DFT results

DFT-r2SCAN predicts that Sc4AgP (F-43m) has a principal component of the electric field gradient at the silver site of 0.75 ×10²¹ V/m², a (Vxx − Vyy)/Vzz at the Ag site of 0.00, a principal component of the electric field gradient at the phosphorus site of -4.10 ×10²¹ V/m² and a (Vxx − Vyy)/Vzz at the P site of 0.00. DFT-r2SCAN predicts that TlCoPuS3 (P21/m) has a principal component of the electric field gradient at the thallium site of -4.23 ×10²¹ V/m², a (Vxx − Vyy)/Vzz at the Tl site of 0.80, a principal component of the electric field gradient at the cobalt site of -5.60 ×10²¹ V/m², a (Vxx − Vyy)/Vzz at the Co site of 0.65, an absolute value of eQV_zz/h at the cobalt nucleus of 56.9 MHz and a maximum cobalt nuclear quadrupole resonance (NQR) frequency of 11.7 MHz. DFT-r2SCAN predicts that SrPd6Si6 (Ibam) has a principal component of the electric field gradient at the strontium site of 3.38 ×10²¹ V/m², a (Vxx − Vyy)/Vzz at the Sr site of 0.71, an absolute value of eQV_zz/h at the strontium nucleus of 24.9 MHz and a maximum strontium nuclear quadrupole resonance (NQR) frequency of 3.98 MHz. DFT-r2SCAN gives Na5PbO5 (C2/m) a principal component of the electric field gradient at the lead site of 24.9 ×10²¹ V/m² and a (Vxx − Vyy)/Vzz at the Pb site of 0.64. r²SCAN+rVV10 gives C6H16Cl6N4O4Re (P-1) a principal component of the electric field gradient at the rhenium site of 5.95 ×10²¹ V/m², a (Vxx − Vyy)/Vzz at the Re site of 0.73, an absolute value of eQV_zz/h at the rhenium nucleus of 279 MHz and a maximum rhenium nuclear quadrupole resonance (NQR) frequency of 77.2 MHz. r²SCAN+U gives CrSbO4 (chromium antimonate) (I41md) a principal component of the electric field gradient at the chromium site of -1.84 ×10²¹ V/m², a (Vxx − Vyy)/Vzz at the Cr site of 0.97, an absolute value of eQV_zz/h at the chromium nucleus of 6.68 MHz, a maximum chromium nuclear quadrupole resonance (NQR) frequency of 3.83 MHz, a principal component of the electric field gradient at the antimony site of -6.29 ×10²¹ V/m² and a (Vxx − Vyy)/Vzz at the Sb site of 0.92. r²SCAN+rVV10 predicts that CsNaPdAs2 (Cmcm) has a principal component of the electric field gradient at the cesium site of -6.45 ×10²¹ V/m², a (Vxx − Vyy)/Vzz at the Cs site of 0.43, an absolute value of eQV_zz/h at the cesium nucleus of 0.535 MHz, a maximum cesium nuclear quadrupole resonance (NQR) frequency of 0.112 MHz, a principal component of the electric field gradient at the sodium site of 0.48 ×10²¹ V/m² and a (Vxx − Vyy)/Vzz at the Na site of 0.98. r²SCAN+rVV10 gives Li2ZrGeTe4 (P2/m) a principal component of the electric field gradient at the zirconium site of -4.37 ×10²¹ V/m², a (Vxx − Vyy)/Vzz at the Zr site of 0.38, an absolute value of eQV_zz/h at the zirconium nucleus of 18.6 MHz, a maximum zirconium nuclear quadrupole resonance (NQR) frequency of 5.43 MHz, a principal component of the electric field gradient at the germanium site of 1.87 ×10²¹ V/m² and a (Vxx − Vyy)/Vzz at the Ge site of 0.18. r²SCAN+rVV10 gives KLiThBr6 (P-31c) a principal component of the electric field gradient at the bromine site of 6.05 ×10²¹ V/m², a (Vxx − Vyy)/Vzz at the Br site of 0.90, an absolute value of eQV_zz/h at the bromine nucleus of 45.2 MHz and a maximum bromine nuclear quadrupole resonance (NQR) frequency of 25.5 MHz. DFT-r2SCAN predicts that Ce2ThSi6 (P6/mmm) has a principal component of the electric field gradient at the thorium site of -4.53 ×10²¹ V/m², a (Vxx − Vyy)/Vzz at the Th site of 0.60, an absolute value of eQV_zz/h at the thorium nucleus of 340 MHz, a maximum thorium nuclear quadrupole resonance (NQR) frequency of 96.2 MHz, a principal component of the electric field gradient at the silicon site of -2.85 ×10²¹ V/m² and a (Vxx − Vyy)/Vzz at the Si site of 0.08. DFT-r2SCAN predicts that KTlF2 (P21/m) has a principal component of the electric field gradient at the potassium site of -1.01 ×10²¹ V/m², a (Vxx − Vyy)/Vzz at the K site of 0.71, an absolute value of eQV_zz/h at the potassium nucleus of 1.47 MHz, a maximum potassium nuclear quadrupole resonance (NQR) frequency of 0.796 MHz, a principal component of the electric field gradient at the thallium site of -10.5 ×10²¹ V/m² and a (Vxx − Vyy)/Vzz at the Tl site of 0.47. DFT-r2SCAN predicts that SrCaSiO4 (calcium strontium orthosilicate) (P21/m) has a principal component of the electric field gradient at the strontium site of -6.42 ×10²¹ V/m², a (Vxx − Vyy)/Vzz at the Sr site of 0.54, an absolute value of eQV_zz/h at the strontium nucleus of 47.4 MHz, a maximum strontium nuclear quadrupole resonance (NQR) frequency of 7.70 MHz, a principal component of the electric field gradient at the calcium site of -2.69 ×10²¹ V/m² and a (Vxx − Vyy)/Vzz at the Ca site of 0.54.